Q: What does ωB97X-D3(BJ) give for gaseous Mo(MeCp)(NO)⁻ (quartet, anion of: (methylcyclopentadienyl)(nitrosyl)molybdenum)?
A: The zero-point energy is 3.211 eV.

Q: What does ωB97X-D3(BJ) give for gaseous AlMe(OH2) (name: aqua(methyl)aluminium)?
A: The zero-point energy is 1.592 eV, the lowest vibrational frequency in the harmonic approximation is 127 cm⁻¹ and the largest harmonic wavenumber is 3922 cm⁻¹.

Task: estimate the ωB97X-D3(BJ) result for gaseous AlF3(NCMe)⁻ (doublet, anion of: (acetonitrile)trifluoroaluminium).
Answer: zero-point energy 1.444 eV

Task: estimate the ωB97X-D3(BJ) result for gaseous Ge(O)H⁺ (singlet, rearranged, cation of: hydridooxogermanium).
Answer: zero-point energy 0.318 eV

Q: What does ωB97X-D3(BJ) give for gaseous ZnEt(vinyl)⁺ (doublet, cation of: ethyl(vinyl)zinc)?
A: The zero-point energy is 2.821 eV.

Q: What does ωB97X-D3(BJ) give for gaseous WSCl⁺ (triplet, cation of: chlorosulfidotungsten)?
A: The zero-point energy is 0.078 eV.

Q: What does ωB97X-D3(BJ) give for gaseous Hf(NEtMe)4⁺ (doublet, cation of: tetrakis(ethylmethylamido)hafnium (TEMAH))?
A: The zero-point energy is 12.070 eV.

Q: What does ωB97X-D3(BJ) give for gaseous Ni(CO)4⁺ (doublet, cation of: tetracarbonylnickel)?
A: The zero-point energy is 0.818 eV.

Q: What does ωB97X-D3(BJ) give for gaseous ZrF4(AsH3)⁺ (doublet, in loosely held pieces, cation of: (arsine)tetrafluorozirconium)?
A: The zero-point energy is 0.873 eV.

Task: estimate the ωB97X-D3(BJ) result for gaseous WOF2 (name: difluorooxotungsten).
Answer: zero-point energy 0.194 eV

Task: estimate the ωB97X-D3(BJ) result for gaseous AlMe3(OH2)⁺ (doublet, cation of: aquatrimethylaluminium).
Answer: zero-point energy 3.546 eV

Task: estimate the ωB97X-D3(BJ) result for gaseous Fe(CO)⁻ (quartet, anion of: carbonyliron).
Answer: zero-point energy 0.180 eV

Q: What does ωB97X-D3(BJ) give for gaseous Mo(C4H6)(CO)⁻ (doublet, anion of: (butadiene)(carbonyl)molybdenum) (remark: a ground state's spin is unsure)?
A: The zero-point energy is 2.573 eV.

Task: estimate the ωB97X-D3(BJ) result for gaseous Cu(PF3)⁺ (singlet, cation of: (trifluorophosphine)copper).
Answer: zero-point energy 0.294 eV, lowest vibrational frequency in the harmonic approximation 146 cm⁻¹ and largest harmonic wavenumber 1015 cm⁻¹

Q: What does ωB97X-D3(BJ) give for gaseous Mn(allyl)⁻ (sextet, anion of: (allyl)manganese)?
A: The zero-point energy is 1.850 eV.

Q: What does ωB97X-D3(BJ) give for gaseous AlH2(AsH3)⁺ (singlet, cation of: (arsine)dihydridoaluminium)?
A: The zero-point energy is 1.050 eV, the lowest vibrational frequency in the harmonic approximation is 21 cm⁻¹ and the largest harmonic wavenumber is 2394 cm⁻¹.

Q: What does ωB97X-D3(BJ) give for gaseous NiS (name: nickel monosulfide)?
A: The zero-point energy is 0.024 eV and the harmonic vibrational frequency is 387 cm⁻¹.

Q: What does ωB97X-D3(BJ) give for gaseous CuCp(thf) (name: (cyclopentadienyl)(tetrahydrofuran)copper)?
A: The zero-point energy is 5.530 eV.

Q: What does ωB97X-D3(BJ) give for gaseous MnCl (name: manganese monochloride)?
A: The zero-point energy is 0.024 eV and the harmonic vibrational frequency is 380 cm⁻¹.

Q: What does ωB97X-D3(BJ) give for gaseous Zn(SH)2⁻ (doublet, anion of: bis(sulfanyl)zinc)?
A: The zero-point energy is 0.474 eV, the lowest vibrational frequency in the harmonic approximation is 88 cm⁻¹ and the largest harmonic wavenumber is 2756 cm⁻¹.

Q: What does ωB97X-D3(BJ) give for gaseous CoI (name: cobalt monoiodide)?
A: The zero-point energy is 0.017 eV and the harmonic vibrational frequency is 267 cm⁻¹.

Q: What does ωB97X-D3(BJ) give for gaseous IrCp(NCMe) (name: (acetonitrile)(cyclopentadienyl)iridium)?
A: The zero-point energy is 3.574 eV.

Q: What does ωB97X-D3(BJ) give for gaseous Ru(CO)3(NMe3)⁻ (doublet, anion of: tricarbonyl(trimethylamine)ruthenium)?
A: The zero-point energy is 3.991 eV.

Q: What does ωB97X-D3(BJ) give for gaseous GaPhCl2 (name: dichloro(phenyl)gallium)?
A: The zero-point energy is 2.567 eV.

Task: estimate the ωB97X-D3(BJ) result for gaseous Ti(tBu)Cl3⁺ (doublet, cation of: (tert-butyl)trichlorotitanium) (remark: the ion is at best metastable).
Answer: zero-point energy 3.375 eV

Task: estimate the ωB97X-D3(BJ) result for gaseous GaMeF2⁺ (doublet, cation of: difluoro(methyl)gallium).
Answer: zero-point energy 1.030 eV, lowest vibrational frequency in the harmonic approximation 67 cm⁻¹ and largest harmonic wavenumber 3233 cm⁻¹

Task: estimate the ωB97X-D3(BJ) result for gaseous Zn(OH)(acac)⁺ (doublet, cation of: (acetylacetonato)(hydroxo)zinc).
Answer: zero-point energy 3.385 eV

Q: What does ωB97X-D3(BJ) give for gaseous V(OH)2 (name: dihydroxovanadium)?
A: The zero-point energy is 0.696 eV, the lowest vibrational frequency in the harmonic approximation is 57 cm⁻¹ and the largest harmonic wavenumber is 4011 cm⁻¹.

Q: What does ωB97X-D3(BJ) give for gaseous CuI (name: copper monoiodide)?
A: The zero-point energy is 0.017 eV and the harmonic vibrational frequency is 268 cm⁻¹.

Q: What does ωB97X-D3(BJ) give for gaseous WFCl⁻ (quartet, anion of: chlorofluorotungsten) (remark: a ground state's spin is unsure)?
A: The zero-point energy is 0.066 eV.

Q: What does ωB97X-D3(BJ) give for gaseous SiEt2Cl2 (name: dichlorodiethylsilane)?
A: The zero-point energy is 3.715 eV.

Task: estimate the ωB97X-D3(BJ) result for gaseous Ca(OH)2⁻ (doublet, anion of: dihydroxocalcium).
Answer: zero-point energy 0.637 eV, lowest vibrational frequency in the harmonic approximation 120 cm⁻¹ and largest harmonic wavenumber 4006 cm⁻¹